{"formula": "o-phase Hf0.5Zr0.5O2(100) on an amorphous SiO2 layer", "case": "interstitial H (charge -1; 1.1 Å into the orthorhombic Hf0.5Zr0.5O2 from the interface; nearest its centre are H at 0.0 Å, Zr at 2.0 Å and Hf at 2.0 Å) in a stack", "xc": "PBEsol on HSE06 geometries", "remark": "atoms' shifts narrowly missed their lab check; one small model of the interface; the alloy is an ordered stand-in", "initial-state Zr 3d binding-energy shift caused by the defect (one atom 2.0 Å from the defect's centre) [eV]": -0.51, "initial-state Hf 4f binding-energy shift caused by the defect (one atom 2.0 Å from the defect's centre) [eV]": -0.30, "initial-state O 1s binding-energy shift caused by the defect (one atom 2.2 Å from the defect's centre, the lower in value of 2 sorts there) [eV]": -0.44, "initial-state O 1s binding-energy shift caused by the defect (one atom 2.2 Å from the defect's centre, the higher in value of 2 sorts there) [eV]": -0.19, "initial-state O 1s binding-energy shift caused by the defect (one atom 2.3 Å from the defect's centre) [eV]": -0.22, "initial-state O 1s binding-energy shift caused by the defect (one atom 2.5 Å from the defect's centre, the lower in value of 2 sorts there) [eV]": -0.39}
{"formula": "amorphous Al2O3 with an amorphous ZrO2 overlayer", "case": "O vacancy (charge +1; spin moment 1 μB; 1.7 Å into the amorphous ZrO2 from the interface; nearest its centre are O at 1.4 Å, Al at 1.6 Å and O at 1.7 Å) in a stack", "xc": "PBEsol on HSE06 geometries", "remark": "atoms' shifts narrowly missed their lab check; one small model of the interface; includes a wider rearrangement of the stack; the carrier is trapped on other atoms nearby", "initial-state Zr 3d binding-energy shift caused by the defect (one atom 2.9 Å from the defect's centre) [eV]": 0.19, "initial-state O 1s binding-energy shift caused by the defect (one atom 3.0 Å from the defect's centre) [eV]": 0.11, "initial-state O 1s binding-energy shift caused by the defect (one atom 3.1 Å from the defect's centre) [eV]": 0.21, "initial-state O 1s binding-energy shift caused by the defect (one atom 3.2 Å from the defect's centre) [eV]": 0.11, "initial-state O 1s binding-energy shift caused by the defect (one atom 3.3 Å from the defect's centre) [eV]": 0.27, "initial-state O 1s binding-energy shift caused by the defect (one atom 3.5 Å from the defect's centre) [eV]": 0.14}